Compound; Symmetry; Case; Method; Remark; Defect formation enthalpy ΔHf [eV]
Mg2HgZn3S6; Cm; neutral Zn vacancy (site 3 of 3), 36-atom cell, from the pure elements; PBEsol; -; 3.75
PtSbAs; P213; neutral arsenic on the platinum site (AsPt), supercell size: 48 atoms, reference: pure elements; PBEsol; -; 2.58
Zr2Nb2CN; P4mm; neutral Zr vacancy (next to 1 N), 24-atom cell, from the pure elements; HSE06; doubtful: it includes the strain energy of another functional's geometry; 3.26
Al5InP6; C222; neutral phosphorus vacancy (VP) (next to 4 Al), supercell size: 24 atoms, reference: pure elements; r2SCAN; -; 4.63
HgSn3Pb2Te6; P-1; neutral tellurium vacancy (VTe) (next to 2 Hg, 1 Pb and 3 Sn), supercell size: 36 atoms, reference: pure elements; HSE06; doubtful: it includes the strain energy of another functional's geometry; 0.43
Li2S; Pnma; neutral Li vacancy (3-fold site), 48-atom cell, Li-rich; SevenNet-l3i5 (machine-learned potential); -; 1.92
PtCo3Sc2; R-3m; neutral platinum on the cobalt site (PtCo), supercell size: 24 atoms, reference: pure elements; LDA; doubtful: it includes the strain energy of another functional's geometry; -1.03
CuAuPtTi; I-4m2; neutral gold vacancy (VAu), supercell size: 32 atoms, reference: pure elements; PET-OMat-S (machine-learned potential); -; 1.34
Mg4In3Ga2; C2/m; neutral In vacancy (next to 3 Ga, 2 In and 7 Mg), 36-atom cell, from the pure elements; MS-PBEl; doubtful: it includes the strain energy of another functional's geometry; 0.88
BaHSI; P63mc; neutral oxygen at an interstitial site (O_i), supercell size: 32 atoms, reference: pure elements; LDA; doubtful: it includes the strain energy of another functional's geometry; -1.55
GaCo7; Fm-3m; neutral cobalt vacancy (VCo) (next to 10 Co and 2 Ga), Ga-rich environment, 32 atoms per supercell; r2SCAN; -; 1.41
TlK2Cl3; Immm; neutral chlorine vacancy (VCl) (site 2 of 2), supercell size: 30 atoms, reference: pure elements; HSE06; -; 3.94
CaBaGeS4; P21/m; neutral calcium vacancy (VCa), supercell size: 56 atoms, reference: pure elements; r2SCAN; -; 7.46
Ni2Rh3; I4/mmm; neutral rhodium vacancy (VRh) (next to 4 Ni and 8 Rh), Ni-rich environment, 25 atoms per supercell; HSE06; doubtful: it includes the strain energy of another functional's geometry; 2.10
Zr3Pt2AuAl3; P31m; neutral Au-on-Al antisite, 54-atom cell, from the pure elements; PET-OMAD-S (machine-learned potential); -; 0.41
PtTeSe4; -; neutral selenium vacancy (VSe) (next to 2 Pt and 1 Te) in a sheet, supercell size: 36 atoms, reference: pure elements; HSE06; -; 1.27
SnGe2SiO8; Cmmm; neutral germanium vacancy (VGe), supercell size: 24 atoms, reference: pure elements; r2SCAN; -; 11.57
SnAg4Sr2Ge3; P-4m2; neutral silver vacancy (VAg) (site 2 of 3), supercell size: 30 atoms, reference: pure elements; PBEsol; -; 1.33
KSb2Se4; P-1; neutral selenium on the antimony site (SeSb) (3-fold site), supercell size: 28 atoms, reference: pure elements; r2SCAN; doubtful: it includes the strain energy of another functional's geometry; 1.70
Ga3InPAs3; Pmm2; neutral arsenic on the indium site (AsIn), supercell size: 32 atoms, reference: pure elements; WC; doubtful: it includes the strain energy of another functional's geometry; 1.77
Zn3CdS3Se; Amm2; neutral zinc on the cadmium site (ZnCd), supercell size: 32 atoms, reference: pure elements; r²SCAN+D3(BJ); -; -0.58
Ni5As2; C2/c; neutral nickel vacancy (VNi) (11-fold site), Ni-rich environment, 28 atoms per supercell; r2SCAN; -; -0.09
PtSeTe; P3m1; neutral Se vacancy (site 4 of 4), 36-atom cell, from the pure elements; r²SCAN+rVV10; -; 1.91
Pt3Ag; P-6m2; neutral C interstitial, 36-atom cell, Pt-rich; r2SCAN; -; 1.42